Relaxed structures from a DFT study of interstitial O near the interface of amorphous Al2O3 on amorphous In3GaZn2O8

They can include metastable forms and reference structures, such as a clean host or a free molecule. Learned potentials proposed many of the starting structures, and made any amorphous part.

A periodic cell (Al52Ga10In30O159Zn20), relaxed in r2SCAN:
271
Lattice="11 0 0 0 11 0 0 0 26.1985" pbc="T T T"
O 0.33 10.067 0.208
O 7.527 9.458 0.256
In 8.254 3.498 0.377
In 2.549 3.745 0.636
O 5.55 7.148 0.64
Zn 6.909 0.223 0.801
Zn 3.583 0.336 0.759
O 9.222 5.168 1.019
Ga 5.737 5.256 1.05
In 3.467 7.442 1.093
In 9.385 9.097 1.095
O 5.967 3.182 1.159
O 1.312 7.723 1.161
O 3.856 5.207 1.417
In 0.09 6.016 1.427
Zn 0.054 2.415 1.615
O 9.185 2.232 1.712
O 3.278 9.672 1.732
O 3.308 2.032 1.904
Zn 1.341 9.703 1.946
O 1.038 3.975 2.272
O 5.866 0.102 2.443
O 9.448 7.477 2.431
O 0.876 0.78 2.558
O 8.871 10.508 2.587
Zn 8.462 5.708 2.723
In 5.34 2.114 2.811
O 6.526 5.618 2.774
O 3.95 7.261 3.152
Zn 4.155 5.195 3.411
Ga 10.349 0.083 3.513
Ga 2.362 1.518 3.45
Zn 8.893 2.728 3.532
In 4.317 9.456 3.547
O 0.588 6.504 3.631
O 0.263 9.428 3.633
O 7.179 1.968 3.941
O 9.463 4.503 4.032
Ga 10.21 7.726 4.137
O 4.73 3.533 4.23
O 6.179 8.917 4.212
In 7.296 10.688 4.152
O 3.605 0.386 4.27
In 0.673 4.43 4.33
Zn 2.34 7.119 4.289
O 10.053 1.492 4.609
In 6.449 6.885 4.588
O 2.68 5.288 4.827
O 1.802 2.567 4.853
O 8.566 7.124 5.046
O 3.009 8.711 5.21
Zn 1.226 9.454 5.353
In 6.384 2.872 5.646
O 8.882 10.132 5.579
O 6.885 4.983 5.703
O 10.887 8.086 5.911
Zn 4.373 0.488 6.048
O 6.424 0.484 6.007
In 3.237 3.844 6.12
In 8.995 5.012 6.076
O 0.141 4.812 6.346
O 5.218 6.947 6.301
In 9.163 1.017 6.473
Zn 1.254 1.522 6.451
O 4.598 2.356 6.625
O 8.212 2.955 6.772
O 1.353 10.614 6.832
In 8.913 8.414 6.888
Zn 0.447 6.561 7.076
In 3.939 8.287 7.127
Zn 5.901 5.478 7.336
O 10.711 1.78 7.521
O 2.189 2.808 7.647
O 4.35 10.326 7.637
O 9.419 6.442 7.667
O 1.855 7.761 7.864
In 6.466 10.764 8.043
O 4.237 4.703 8.101
O 7.214 8.751 8.072
Ga 1 9.466 8.192
O 8.397 0.552 8.409
In 4.034 2.558 8.702
O 10.243 9.182 8.778
O 5.995 1.724 8.928
In 7.838 2.782 8.874
In 0.441 3.015 8.942
O 6.912 4.822 8.93
Zn 8.703 5.629 9.269
O 4.404 8.071 9.253
O 9.577 3.885 9.646
Zn 2.429 7.546 9.818
O 1.844 9.692 9.832
In 3.979 10.129 9.926
O 3.269 1.11 10.039
In 6.585 8.2 10.014
In 4.949 5.175 10.072
In 9.318 0.098 10.194
O 1.897 3.622 10.279
Ga 10.247 8.074 10.323
O 6.096 10.251 10.256
O 10.863 1.448 10.428
O 8.588 7.236 10.415
O 0.64 6.921 10.53
Zn 1.47 0.44 10.662
O 4.689 3.237 10.73
Zn 6.059 1.66 10.939
O 8.051 1.742 10.878
O 3.317 6.283 11.058
O 6.101 6.482 11.193
Ga 3.063 2.626 11.532
O 9.969 9.534 11.527
In 1.538 5.233 11.57
In 9.514 2.994 11.748
O 3.74 9.448 12.027
Zn 7.974 6.373 12.126
O 2.115 1.207 12.343
O 10.954 4.307 12.517
O 8.202 4.518 12.488
In 4.563 7.296 12.495
O 5.306 1.256 12.668
O 6.225 8.568 12.693
O 2.808 3.982 12.76
Zn 5.456 10.34 12.782
O 10.052 1.482 13.283
Ga 9.961 8.931 13.309
O 8.699 7.591 13.472
Ga 0.864 1.371 13.637
In 2.439 9.397 13.634
O 0.622 8.206 13.709
O 5.967 3.975 13.808
O 3.295 7.475 14.077
Ga 5.936 2.044 14.176
Al 0.11 4.231 14.248
Al 7.817 4.242 14.185
O 5.136 5.114 14.18
O 7.716 2.453 14.469
Zn 3.234 4.568 14.459
In 7.145 8.554 14.573
O 6.353 10.524 14.627
O 1.229 10.837 14.565
O 1.258 5.456 14.746
O 0.937 2.791 14.783
O 9.411 9.926 14.806
O 9.532 4.538 14.977
Al 0.791 7.118 15.103
In 9.143 1.084 15.2
O 7.366 5.674 15.278
O 3.101 9.448 15.698
O 5.588 7.631 15.843
O 5.197 1.632 15.856
O 10.176 7.279 15.868
Al 5.627 5.75 15.959
Al 8.986 5.969 15.962
Al 3.589 7.687 15.964
O 3.826 5.868 16.082
Al 6.104 0.092 16.261
O 2.904 3.572 16.297
Al 9.716 8.979 16.333
Al 1.8 10.51 16.27
O 1.828 7.168 16.49
Al 1.175 2.643 16.582
O 8.017 8.494 16.605
O 10.325 2.063 16.718
Al 2.164 5.309 16.685
O 7.784 0.447 16.763
O 2.036 1.137 16.858
Al 4.46 2.919 16.91
O 0.246 9.742 16.948
O 5.711 4.194 16.979
O 0.53 4.306 17.119
O 5.462 9.853 17.332
Al 9.71 3.573 17.463
O 8.87 5.17 17.52
Al 6.446 8.19 17.45
O 7.952 2.937 17.843
O 3.898 7.814 17.914
Al 7.168 4.571 18.017
O 6.604 6.397 17.951
O 2.559 10.271 18.219
Al 7.86 1.268 18.33
O 4.18 2.076 18.417
O 2.434 5.341 18.45
Al 4.088 9.467 18.362
Al 2.516 1.148 18.693
Al 0.792 9.626 18.683
O 1.371 2.569 18.774
Al 2.669 7.005 18.906
O 6.415 0.623 19.146
Al 1.031 4.396 19.094
O 10.134 3.491 19.241
O 1.288 8.033 19.228
O 6.74 8.569 19.214
O 10.092 9.103 19.26
O 9.27 0.9 19.356
O 10.954 5.771 19.479
O 0.73 0.208 19.576
Al 10.835 1.854 19.55
Al 7.15 6.841 19.666
O 7.424 4.775 19.832
Al 5.043 1.594 19.94
Al 10.601 7.459 19.933
Al 9.343 5.063 19.976
O 8.851 6.845 20.068
O 4.489 9.426 20.153
Al 6.337 10.022 20.274
Al 9.432 10.37 20.254
O 3.327 0.93 20.371
O 3.389 6.812 20.52
O 5.864 2.882 20.945
O 1.793 4.313 20.883
O 5.886 6.44 20.879
O 7.924 10.222 21.062
O 0.401 1.915 21.282
Al 6.095 4.686 21.29
Al 4.767 7.804 21.28
O 5.534 0.42 21.386
Al 0.897 0.201 21.479
Al 3.759 10.546 21.475
Al 2.894 5.52 21.603
O 0.08 7.464 21.649
O 2.052 9.866 21.566
O 9.76 4.66 21.658
O 10.355 10.413 21.745
O 6.101 8.826 21.976
Al 1.338 3.11 22.087
O 4.311 4.604 22.193
Al 6.441 1.739 22.274
Al 1.656 8.166 22.384
Al 0.055 5.773 22.532
O 3.571 8.259 22.589
Al 7.511 9.571 22.648
O 8.116 2.266 22.683
O 7.13 4.848 22.822
O 1.836 6.311 22.775
O 2.732 2.419 22.996
Al 8.748 4.043 22.969
O 0.604 4.055 23.328
O 3.945 10.926 23.296
O 0.968 0.434 23.444
Al 10.395 9.982 23.437
Al 4.099 3.429 23.506
O 8.924 8.888 23.475
O 7.008 0.07 23.596
O 5.547 2.41 23.681
O 9.823 5.898 23.823
Al 2.61 0.871 23.881
O 0.704 8.812 23.868
O 4.946 6.408 24.127
Al 8.434 1.407 24.239
Al 6.502 5.744 24.236
Al 4.088 7.883 24.21
Al 5.371 10.781 24.349
Al 9.199 7.377 24.436
O 9.778 0.296 24.574
O 9.289 3.365 24.593
O 7.502 7.098 24.847
O 5.33 9.079 24.824
Al 0.014 3.871 24.954
O 3.969 3.39 25.293
Al 0.483 0.611 25.353
O 2.767 8.034 25.351
O 2.308 0.635 25.56
Al 5.647 2.588 25.592
O 6.559 4.581 25.575
Al 0.973 8.406 25.628
O 7.415 1.767 25.66
O 5.149 0.755 25.823
O 10.212 7.779 25.819
Al 6.501 8.196 25.83
O 0.404 2.338 25.851
O 0.987 4.953 25.969

A periodic cell (Al52Ga10In30O159Zn20), relaxed in r2SCAN:
271
Lattice="11 0 0 0 11 0 0 0 26.1985" pbc="T T T"
O 7.544 9.473 0.246
O 0.34 10.069 0.208
In 8.243 3.515 0.396
In 2.551 3.737 0.639
O 5.549 7.157 0.629
Zn 6.95 0.238 0.818
Zn 3.609 0.331 0.772
O 9.228 5.179 1.007
Ga 5.73 5.263 1.047
In 3.47 7.446 1.1
In 9.401 9.113 1.081
O 5.974 3.186 1.154
O 1.32 7.73 1.164
O 3.852 5.21 1.413
In 0.09 6.027 1.419
Zn 0.046 2.416 1.628
O 9.179 2.236 1.709
O 3.274 9.668 1.732
O 3.293 2.032 1.905
Zn 1.339 9.72 1.954
O 1.039 3.97 2.272
O 5.85 0.106 2.427
O 9.434 7.491 2.402
O 0.86 0.782 2.564
O 8.847 10.529 2.563
Zn 8.456 5.725 2.71
In 5.325 2.116 2.796
O 6.524 5.621 2.755
O 3.946 7.253 3.159
Zn 4.116 5.181 3.413
Ga 10.316 0.092 3.514
Ga 2.339 1.537 3.459
Zn 8.866 2.733 3.529
O 0.559 6.502 3.609
O 0.229 9.433 3.613
In 4.291 9.456 3.554
O 7.158 1.971 3.93
O 9.437 4.508 4.013
Ga 10.182 7.729 4.109
In 7.263 10.699 4.141
O 4.702 3.523 4.211
O 6.151 8.924 4.219
O 3.569 0.382 4.255
In 0.641 4.426 4.32
Zn 2.307 7.114 4.263
O 10.043 1.513 4.604
In 6.405 6.879 4.56
O 2.642 5.286 4.816
O 1.772 2.573 4.87
O 8.528 7.126 5
O 2.94 8.716 5.182
Zn 1.17 9.477 5.345
O 8.863 10.165 5.539
In 6.325 2.873 5.627
O 6.848 4.986 5.681
O 10.839 8.091 5.883
Zn 4.32 0.501 6.029
O 6.366 0.502 5.985
In 8.95 5.005 6.058
In 3.169 3.878 6.162
O 5.127 6.897 6.237
O 0.094 4.826 6.319
In 9.145 1.04 6.464
Zn 1.183 1.567 6.488
O 4.532 2.364 6.615
O 8.15 2.955 6.746
In 8.87 8.418 6.823
O 1.24 10.64 6.824
Zn 0.376 6.562 7.062
In 3.866 8.246 7.072
Zn 5.85 5.468 7.311
O 10.64 1.86 7.548
O 9.35 6.444 7.645
O 4.304 10.289 7.578
O 2.118 2.84 7.683
O 1.763 7.766 7.843
O 7.13 8.752 7.918
In 6.408 10.774 8.011
O 4.17 4.701 8.065
Ga 0.909 9.479 8.18
O 8.332 0.549 8.372
In 3.973 2.533 8.693
In 7.77 2.784 8.841
O 10.146 9.187 8.754
O 5.935 1.71 8.948
O 6.825 4.835 8.917
In 0.392 3.042 9.031
O 4.345 8.001 9.155
Zn 8.647 5.607 9.255
O 9.472 3.865 9.639
Zn 2.26 7.529 9.79
In 6.513 8.086 9.793
O 1.754 9.66 9.817
In 3.896 10.081 9.804
O 3.209 1.04 9.923
In 4.781 5.214 10.045
In 9.277 0.094 10.14
O 6.031 10.104 10.221
O 1.833 3.792 10.314
Ga 10.127 8.091 10.313
O 10.827 1.406 10.413
O 8.479 7.233 10.37
Zn 1.474 0.469 10.649
O 0.49 6.927 10.57
O 4.575 3.256 10.706
O 7.966 1.713 10.851
Zn 5.973 1.823 10.974
O 3.182 6.343 11.016
O 6.001 6.508 11.137
O 9.852 9.549 11.499
Ga 2.93 2.837 11.559
In 9.35 2.938 11.768
In 1.381 5.373 11.792
O 3.686 9.444 11.92
Zn 7.872 6.452 12.138
O 2.099 1.348 12.297
Zn 5.57 10.271 12.346
O 10.979 3.91 12.412
In 4.474 7.391 12.354
O 8.222 4.611 12.534
O 5.388 1.105 12.625
O 2.862 4.207 12.773
O 6.174 8.546 12.784
O 10.027 1.437 13.338
Ga 9.924 9.005 13.293
O 5.89 4.273 13.537
O 8.666 7.649 13.483
Ga 0.852 1.47 13.615
In 2.495 9.482 13.63
O 0.623 8.426 13.73
O 0.859 5.71 13.977
O 3.342 7.527 14.018
Al 10.985 4.222 14.129
Al 7.63 4.227 14.163
Ga 5.957 1.636 14.286
O 7.639 2.445 14.484
O 5.145 3.372 14.453
Zn 3.507 4.398 14.467
In 7.126 8.648 14.603
O 1.373 10.981 14.563
O 0.992 2.916 14.757
O 9.41 9.958 14.823
O 6.466 10.67 14.751
Al 0.74 7.122 14.936
O 9.475 4.482 15.009
In 9.117 1.115 15.23
O 7.294 5.636 15.355
O 3.07 9.386 15.728
O 10.182 7.272 15.841
O 4.021 5.761 15.896
Al 8.977 5.95 15.934
Al 3.624 7.629 15.856
O 5.617 7.678 15.924
O 5.255 1.486 16.1
O 1.891 6.891 16.229
Al 5.763 5.846 16.342
Al 9.755 8.983 16.308
Al 1.833 10.537 16.267
O 2.969 3.542 16.358
Al 6.22 0.063 16.459
Al 1.219 2.66 16.534
O 8.055 8.517 16.619
O 10.392 2.09 16.695
Al 2.347 5.221 16.754
O 7.92 0.39 16.886
O 2.045 1.153 16.899
O 0.289 9.734 16.934
Al 4.554 2.879 16.953
O 0.628 4.34 17.073
O 5.733 4.2 17.214
Al 9.785 3.605 17.414
O 5.503 9.8 17.426
O 8.901 5.185 17.532
Al 6.53 8.245 17.497
O 8.044 2.916 17.847
O 3.832 7.748 17.874
O 6.62 6.415 17.955
Al 7.26 4.493 18.096
O 2.589 10.277 18.233
Al 7.931 1.277 18.402
Al 4.071 9.4 18.354
O 4.179 2.105 18.492
O 2.528 5.328 18.495
Al 2.545 1.165 18.72
Al 0.823 9.648 18.676
O 1.416 2.596 18.828
Al 2.688 6.988 18.98
O 6.446 0.634 19.147
Al 1.084 4.395 19.113
O 10.193 3.522 19.211
O 1.312 8.033 19.184
O 6.812 8.552 19.259
O 10.133 9.124 19.278
O 9.319 0.936 19.436
O 0.023 5.787 19.472
O 0.768 0.227 19.578
Al 10.882 1.881 19.57
Al 7.196 6.827 19.702
O 7.483 4.782 19.866
Al 10.643 7.473 19.926
Al 5.056 1.589 19.971
Al 9.416 5.071 19.971
O 8.905 6.842 20.06
O 4.514 9.385 20.149
Al 6.361 10.017 20.284
Al 9.468 10.38 20.281
O 3.335 0.911 20.415
O 3.405 6.816 20.576
O 1.812 4.339 20.925
O 5.906 6.422 20.879
O 5.905 2.869 20.972
O 7.95 10.235 21.072
O 0.425 1.922 21.305
Al 6.116 4.669 21.319
Al 4.805 7.799 21.311
O 5.558 0.399 21.384
Al 0.935 0.207 21.478
Al 3.777 10.514 21.487
O 9.814 4.658 21.65
O 0.13 7.456 21.642
O 2.063 9.847 21.564
Al 2.921 5.523 21.661
O 10.393 10.42 21.759
O 6.143 8.816 21.986
Al 1.357 3.117 22.11
O 4.341 4.596 22.213
Al 6.486 1.708 22.301
Al 1.682 8.175 22.404
Al 0.09 5.776 22.54
O 3.603 8.291 22.601
O 8.15 2.294 22.693
Al 7.537 9.59 22.66
O 7.16 4.865 22.832
O 1.866 6.325 22.826
O 2.748 2.424 23.015
Al 8.791 4.087 22.979
O 3.968 10.929 23.301
O 0.622 4.064 23.35
O 0.997 0.43 23.453
Al 4.124 3.416 23.519
O 8.95 8.906 23.485
Al 10.424 10.003 23.451
O 7.016 0.093 23.581
O 5.569 2.401 23.691
O 9.806 5.896 23.795
Al 2.635 0.87 23.891
O 0.721 8.817 23.875
O 4.967 6.429 24.099
Al 6.519 5.761 24.241
Al 4.109 7.902 24.224
Al 8.503 1.483 24.261
Al 9.212 7.384 24.433
Al 5.394 10.795 24.356
O 9.807 0.323 24.584
O 9.314 3.361 24.606
O 5.349 9.094 24.831
O 7.517 7.112 24.853
Al 0.038 3.864 24.975
O 3.986 3.39 25.302
Al 0.513 0.614 25.366
O 2.783 8.041 25.356
O 2.333 0.628 25.569
Al 5.661 2.581 25.597
O 6.565 4.599 25.578
Al 0.99 8.407 25.633
O 7.436 1.78 25.661
O 5.168 0.761 25.832
O 10.232 7.772 25.813
Al 6.515 8.209 25.838
O 0.44 2.34 25.866
O 0.998 4.962 25.974

A periodic cell (Al52Ga10In30O159Zn20), relaxed in r2SCAN:
271
Lattice="11 0 0 0 11 0 0 0 26.1985" pbc="T T T"
O 0.367 10.128 0.187
In 8.304 3.497 0.302
O 7.523 9.444 0.251
In 2.531 3.756 0.6
O 5.572 7.106 0.614
Zn 6.89 0.203 0.823
Zn 3.558 0.374 0.761
O 9.25 5.183 0.985
Ga 5.735 5.218 1.058
In 3.49 7.445 1.09
In 9.389 9.143 1.114
O 5.95 3.168 1.153
O 1.34 7.768 1.174
O 3.851 5.206 1.414
In 0.107 6.057 1.427
Zn 0.039 2.475 1.568
O 9.172 2.259 1.699
O 3.283 9.701 1.717
O 3.294 2.066 1.9
Zn 1.342 9.748 1.941
O 1.032 4.008 2.268
O 9.429 7.501 2.428
O 5.849 0.11 2.459
O 0.858 0.83 2.542
O 8.848 10.555 2.576
Zn 8.458 5.721 2.679
In 5.319 2.128 2.818
O 6.528 5.616 2.773
O 3.962 7.278 3.149
Ga 2.337 1.567 3.443
Zn 4.125 5.202 3.405
Ga 10.335 0.138 3.494
Zn 8.867 2.765 3.512
In 4.312 9.493 3.537
O 0.579 6.537 3.622
O 0.238 9.473 3.616
O 7.161 1.999 3.937
O 9.444 4.536 4.019
Ga 10.191 7.75 4.126
O 4.709 3.552 4.233
O 6.162 8.942 4.233
In 7.28 10.717 4.16
O 3.588 0.43 4.252
In 0.651 4.457 4.321
Zn 2.334 7.149 4.27
O 10.032 1.535 4.602
In 6.423 6.898 4.583
O 2.66 5.318 4.826
O 1.783 2.6 4.861
O 8.543 7.153 5.041
O 2.983 8.75 5.182
Zn 1.2 9.495 5.341
In 6.36 2.902 5.647
O 8.864 10.177 5.572
O 6.857 5.013 5.719
O 10.868 8.119 5.893
Zn 4.335 0.54 6.034
O 6.396 0.541 5.995
In 3.208 3.885 6.134
In 8.969 5.046 6.064
O 0.113 4.85 6.331
O 5.177 6.955 6.297
In 9.146 1.059 6.469
Zn 1.235 1.558 6.462
O 4.566 2.399 6.639
O 8.192 2.987 6.773
O 1.334 10.644 6.83
In 8.902 8.446 6.858
Zn 0.425 6.593 7.063
In 3.916 8.327 7.097
Zn 5.86 5.494 7.354
O 10.69 1.803 7.531
O 4.33 10.363 7.603
O 2.148 2.861 7.66
O 9.396 6.476 7.662
O 1.828 7.794 7.847
O 7.187 8.81 7.992
In 6.437 10.829 8.018
O 4.215 4.73 8.151
Ga 0.983 9.503 8.2
O 8.373 0.593 8.414
In 3.986 2.592 8.722
O 10.219 9.225 8.782
O 5.962 1.778 8.932
In 7.82 2.809 8.879
O 6.897 4.832 8.942
In 0.401 3.03 8.969
O 4.365 8.128 9.228
Zn 8.684 5.658 9.264
O 9.546 3.913 9.679
Zn 2.436 7.541 9.78
O 1.817 9.71 9.845
In 6.606 8.258 9.909
In 3.954 10.161 9.894
O 3.235 1.116 10.01
In 4.961 5.158 10.137
In 9.3 0.127 10.205
O 6.079 10.29 10.213
O 1.851 3.664 10.299
Ga 10.237 8.111 10.319
O 10.841 1.467 10.443
O 8.59 7.265 10.411
O 0.635 6.961 10.514
Zn 1.463 0.481 10.659
O 4.621 3.233 10.778
Zn 6.017 1.645 10.925
O 8.017 1.759 10.889
O 3.304 6.298 11.063
O 6.113 6.596 11.062
Ga 2.989 2.734 11.599
In 1.45 5.286 11.557
O 9.97 9.546 11.551
In 9.425 3.038 11.796
O 3.744 9.483 12.036
Zn 7.901 6.395 12.114
O 2.083 1.274 12.344
In 4.613 7.419 12.364
O 10.857 4.37 12.534
O 8.041 4.524 12.524
O 5.298 1.285 12.675
O 6.275 8.627 12.679
Zn 5.464 10.379 12.826
O 2.623 4.054 12.852
O 5.271 5.097 13.196
O 9.997 1.486 13.29
Ga 9.95 8.91 13.32
O 8.697 7.558 13.497
Ga 0.822 1.368 13.64
In 2.406 9.34 13.602
O 0.609 8.157 13.758
O 3.357 7.389 14.009
Zn 3.475 5.196 14.07
Ga 5.87 2.142 14.155
O 5.795 4.091 14.156
Al 7.727 4.295 14.24
Al 0.103 4.234 14.26
O 7.647 2.511 14.538
O 1.224 10.81 14.523
In 7.149 8.544 14.581
O 6.331 10.493 14.649
O 0.854 2.761 14.811
O 1.241 5.444 14.811
O 9.404 9.918 14.811
O 9.495 4.568 14.97
In 9.102 1.113 15.209
Al 0.768 7.093 15.18
O 7.318 5.713 15.365
O 3.098 9.402 15.637
O 5.185 1.651 15.844
O 3.97 5.777 15.919
Al 3.653 7.667 15.922
O 5.598 7.674 15.894
Al 8.977 5.948 16.009
O 10.173 7.263 15.954
Al 1.798 10.472 16.23
Al 6.078 0.118 16.251
Al 5.733 5.825 16.319
Al 9.712 8.985 16.34
O 2.858 3.509 16.395
O 1.943 7.11 16.461
Al 1.183 2.615 16.595
Al 2.229 5.209 16.577
O 8.022 8.515 16.628
O 7.762 0.426 16.767
O 10.302 2.012 16.758
O 2.003 1.079 16.856
Al 4.426 2.904 16.923
O 0.263 9.701 16.933
O 0.484 4.265 17.147
O 5.69 4.169 17.162
O 5.453 9.886 17.357
Al 9.727 3.533 17.499
Al 6.464 8.275 17.468
O 8.843 5.116 17.554
O 7.97 2.866 17.893
O 6.579 6.399 17.934
O 3.941 7.782 17.889
Al 7.197 4.45 18.103
O 2.564 10.217 18.204
Al 7.875 1.198 18.353
O 4.178 1.981 18.402
O 2.459 5.313 18.371
Al 4.093 9.437 18.376
Al 2.501 1.095 18.686
Al 0.804 9.599 18.671
O 1.368 2.533 18.772
Al 2.673 6.97 18.842
Al 1.065 4.371 19.049
O 6.439 0.575 19.196
O 1.292 7.991 19.184
O 6.764 8.556 19.228
O 10.118 3.457 19.289
O 10.11 9.079 19.267
O 9.285 0.847 19.377
O 10.983 5.728 19.512
O 0.759 0.182 19.569
Al 10.843 1.823 19.554
Al 7.163 6.822 19.661
Al 5.028 1.538 19.926
O 7.434 4.754 19.867
Al 10.626 7.43 19.924
Al 9.371 5.039 20.013
O 8.868 6.818 20.039
O 4.501 9.393 20.159
Al 6.35 9.991 20.316
Al 9.443 10.326 20.28
O 3.325 0.877 20.379
O 3.403 6.79 20.466
O 1.837 4.275 20.835
O 5.85 2.854 20.913
O 5.891 6.416 20.857
O 7.941 10.182 21.101
O 0.412 1.892 21.284
Al 6.069 4.667 21.284
Al 4.769 7.775 21.259
O 5.525 0.38 21.417
Al 0.916 0.181 21.475
Al 2.913 5.498 21.549
Al 3.756 10.498 21.498
O 0.093 7.444 21.644
O 2.051 9.83 21.565
O 9.714 4.691 21.733
O 10.38 10.388 21.754
O 6.121 8.777 21.964
Al 1.374 3.092 22.058
Al 6.391 1.733 22.242
O 4.324 4.585 22.164
Al 1.671 8.146 22.384
Al 0.11 5.766 22.543
O 3.597 8.248 22.573
O 8.089 2.143 22.683
O 1.891 6.305 22.73
Al 7.533 9.484 22.668
O 7.116 4.779 22.803
Al 8.677 3.875 22.903
O 2.763 2.396 22.961
O 0.669 4.065 23.285
O 3.93 10.89 23.326
O 0.978 0.417 23.452
Al 4.104 3.425 23.497
O 8.971 8.845 23.483
Al 10.438 9.967 23.45
O 7.009 10.957 23.649
O 5.546 2.387 23.669
Al 2.614 0.88 23.887
O 0.735 8.79 23.873
O 10.131 5.955 24.001
O 4.985 6.378 24.087
Al 8.317 1.199 24.222
Al 6.535 5.702 24.229
Al 4.104 7.838 24.197
Al 5.353 10.726 24.376
O 9.263 3.511 24.544
Al 9.281 7.364 24.486
O 9.772 0.275 24.565
O 7.56 7.05 24.828
O 5.348 9.023 24.818
Al 10.962 4.099 24.886
Al 0.463 0.704 25.345
O 3.98 3.398 25.276
O 2.792 8.021 25.345
O 2.293 0.768 25.572
O 7.417 1.745 25.646
Al 5.65 2.584 25.593
O 6.564 4.544 25.566
Al 1.002 8.439 25.643
O 5.146 0.737 25.824
O 0.334 2.452 25.796
Al 6.536 8.152 25.817
O 10.23 7.846 25.879
O 1.037 5.029 25.968
